{"formula": "Sc-Mn-In compound Sc3MnIn2", "sg": "P4/mmm", "xc": "DFT-PBEsol", "cell volume per atom [Å³/atom]": 19.4}
{"formula": "Ba2InPO6", "sg": "Fm-3m", "case": "+0.75% biaxial strain in the (001) plane", "xc": "hybrid DFT (HSE06)", "cell volume per atom [Å³/atom]": 12.3}
{"formula": "calcium silver phosphide (CaAg4P2)", "sg": "Cmmm", "xc": "DFT-PBEsol", "cell volume per atom [Å³/atom]": 17.7}
{"formula": "indium gallium aluminum oxide (InGa2AlO6)", "sg": "R-3", "case": "-0.75% biaxial strain in the (0001) plane", "xc": "DFT-PBEsol", "cell volume per atom [Å³/atom]": 10.4}
{"formula": "barium nickel silicide (BaNi2Si)", "sg": "Pmmn", "xc": "DFT-PBEsol", "cell volume per atom [Å³/atom]": 19.2}
{"formula": "Ag2Pd2AuSn", "sg": "P1", "xc": "r2SCAN+SOC", "cell volume per atom [Å³/atom]": 17.0}
{"formula": "scandium platinum silicide (ScPt5Si)", "sg": "P4/mmm", "xc": "r2SCAN+SOC", "cell volume per atom [Å³/atom]": 15.6}
{"formula": "Zn3PdCu4", "sg": "Im-3m", "xc": "SOGGA", "cell volume per atom [Å³/atom]": 12.4}